DFT results

Calculations on the (010) facet of La<sub>5</sub>Ca [C2/m] (7.5 Å film) with PBE yield an average nearest-neighbour interatomic distance of 3.573 Å, a slab thickness between the outermost nuclei of 5.875 Å and a minimum distance between any two atoms of 3.500 Å.
With rev-vdW-DF2, we obtain for a 2D slab of ordered MnSe<sub>0.5</sub>Te<sub>0.5</sub> [P4mm] (1 layer) an E<sub>f</sub> of -0.09 eV per atom.
With r²SCAN, we obtain for Se substituting for S (next to 1 Pt and 2 Sn) in a sheet of SnPt2S6 (1 in 18) a lattice parameter a of 3.592 Å, a lattice constant b of 18.57 Å, a thickness between the outermost atoms of 3.000 Å, an average bond length at the dopant site (3 nearest neighbors) of 2.621 Å and a change in the in-plane area per atom of 0.436 %.
Calculations on Ca<sub>15</sub>Sr<sub>2</sub>Ba [C2/m] with MACE-MPA-0 (machine-learned potential) yield an isotropic aggregate V<sub>S</sub> of 1.957 km/s and a θ<sub>D</sub>^el of 183.3 K.
With PET-OMAD-S (machine-learned potential), we obtain for the (11-20) facet of ordered Cd<sub>0.5</sub>Hg<sub>0.5</sub>Te [P3m1] (6.8 Å film) a surface energy per unit area of 0.19 J/m².
With PET-OMat-S (machine-learned potential), we obtain for the (100) surface of Ga3AsSb2 [I-4m2] (4.2 Å film) a surface energy per unit area of 0.38 J/m².
Calculations on the (11-20) facet of YKS<sub>2</sub> [R-3m] (8.1 Å film) with HSE06@PBE yield a computed direct band gap of 3.681 eV.
With HSE06@PBE, we obtain for the (001) facet of PdPtSe<sub>2</sub>S<sub>2</sub> [P2<sub>1</sub>/c] (11.2 Å film) an ionization potential of 5.31 eV.
With PBEsol, we obtain for neutral antisite Pt on the Co sublattice (next to 2 Co, 2 Pd and 6 Si) in PdPtCo<sub>2</sub>Si<sub>4</sub> [Pm] (32-atom cell) an average DOS within approximately ±0.4 eV of the Fermi level of 0.256 states/eV per atom.
With PBEsol, we obtain for Ti2AgCu [P4mm] an average DOS within approximately ±0.4 eV of the Fermi level of 0.603 states/eV per atom.
With PBE, we obtain for the (11-20) surface of SnSi2Ge3 [P3m1] (8.2 Å film, hydrogen-capped) a CBM depth below vacuum of 3.50 eV.
With RPBE, we obtain for a 2D slab of HfSeTe a WF of 4.60 eV.